Calculated properties

thermal ALD of molybdenum on Mo(110) with MoF₅ as the precursor and 1,3-cyclohexadiene as the co-reactant, doses: 10 Pa for 2 s then 100 Pa for 10 s, with 5 s purges, chd: 1,3-cyclohexadiene; a mean-field microkinetic model on rev-vdW-DF2 (worse than guessing on published processes) (remark: this model missed its lab check; no growth of Mo; that may be false, as this functional puts deposition too far uphill); net Mo gain per ALD cycle at a substrate temperature of 200 °C 0.00 atoms/nm²; net Mo gain per ALD cycle at a substrate temperature of 300 °C 0.00 atoms/nm²; net Mo gain per ALD cycle at a substrate temperature of 400 °C 0.00 atoms/nm²